Simulation summary

At the PBEsol level, ordered Sc0.5Ga0.5N [P3m1] ((11-20) biaxial strain, ε = +4.5%) (remark: without LO-TO splitting) shows a highest-frequency Γ mode without LO–TO splitting of 583 cm-1.